Computed values

Compound, Space group, Case, observed, Theory, Remark, Result
pyrite-type HAlO2, -, "(001) slab, 7.1 Å thick", -, DFT-PBE, -, electron affinity 2.77 eV
Sn5ZnO6, Pm, "two-dimensional crystal, layer count 2", -, PBE+D3(BJ), -, electron effective mass 0.69 electron masses
Sc2AlN3, -, "(10-10) film, about 8 Å thick ({211} on the underlying cubic axes), with Y for the outermost Sc", -, DFT-HSE06, -, electron affinity 2.41 eV
Cu2InGaTe4, I-4, "neutral native In interstitial (In_i), 32-site supercell, all Δμ = 0 relative to the elemental phases", -, DFT-PBE, -, formation energy 1.80 eV
PdHg, -, "(110) slab, around 11 angstroms thick, outermost mercury swapped out for zinc", -, DFT-PBE, -, work function 3.83 eV
FeCoB2, Pmc2_1, "(010) slab, 11.7 Å thick", -, PET-OMat-S (machine-learned potential), -, surface energy 2.94 J/m²
PbSbS2Br, C2/m, "(100) slab, 20.5 Å thick", -, DFT-r2SCAN, -, mean distance to the nearest neighbour 2.675 Å; distance between the film's outermost nuclei 20.56 Å; shortest distance between two atoms 2.370 Å
ReSTe, I-4m2, -, -, DFT-r2SCAN, -, lattice constant a 7.167 Å; lattice constant c 10.13 Å
Sr4Au4AsPBi2, Imm2, "neutral Bi vacancy, 24-atom cell, from the pure elements", -, DFT-PBEsol, doubtful, formation energy 1.27 eV
HfZr2N3, Pmmn, "(010) surface, 6.9 Å film", -, DFT-PBE, -, mean distance to the nearest neighbour 2.215 Å; distance between the film's outermost nuclei 4.773 Å; shortest distance between two atoms 2.137 Å
CsI, -, "(110) slab, around 11 angstroms thick, outermost cesium swapped out for potassium", -, DFT-PBE, -, calculated smallest direct gap 3.301 eV
quartz (SiO2), P3_121, "(0001) slab, 7.3 Å thick", "SiO2 (quartz, P3121): mean surface energy = 0.78 J/m² (powder)", DFT-PBEsol, -, surface energy 2.39 J/m²
Sc4InN5, C2/m, "(110) surface, 12.1 Å film", -, DFT-PBE, doubtful: it includes the strain energy of another functional's geometry, surface energy 2.42 J/m²
antiperovskite Ni3CdC, -, -, -, DFT-r2SCAN, doubtful, density of states within about 0.4 eV of the Fermi level 0.630 states/eV per atom
In2GaNAs2, Imm2, -, -, PET-OMAD-S (machine-learned potential), -, shear modulus (Hill average) 31.94 GPa; Young's modulus (Hill average) 83.69 GPa
Ga3AlAs2Sb2, Pmm2, "neutral Ga monovacancy (V_Ga) (site 2 of 3), 32-site supercell, all Δμ = 0 relative to the elemental phases", -, PBE+D3(BJ), doubtful: it includes the strain energy of another functional's geometry, formation energy 2.46 eV
Ga4SbP3, P-43m, -, -, DFT (LDA), -, electron effective mass 0.08 electron masses
AgAl6, C2/m, "neutral Ag-on-Al antisite (next to 3 Ag and 9 Al), 28-atom cell", -, DFT-PBEsol, -, mean outward shift of the defect site's first shell of neighbours 0.001 Å; largest shift of a host atom 0.065 Å
Ti3CoNi4Si4, Pm, "neutral Ni monovacancy (V_Ni) (site 2 of 4), 24-atom host supercell", -, DFT-r2SCAN, -, density of states within about 0.4 eV of the Fermi level 0.748 states/eV per atom
Ni2CuAl3, Cmmm, "(010) slab, 18.4 Å thick", -, DFT-PBEsol, -, work function 4.70 eV
Ge, P4_32_12, "(001) slab, H-capped slab of thickness 9.0 Å", -, DFT-PBEsol, -, calculated band gap 1.28 eV
CuTe2Br, P21/c, "(010) surface, 9.6 Å film", -, BLYP+D3(BJ), -, ionization energy 5.14 eV
MoTe4Br, P-1, "two-dimensional crystal, layer count 2", -, HSE06@PBE, -, ionization energy 5.15 eV
La2AuZn, P4/mmm, "(110) slab, 8.0 Å thick", -, PET-OMat-S (machine-learned potential), -, surface energy 0.68 J/m²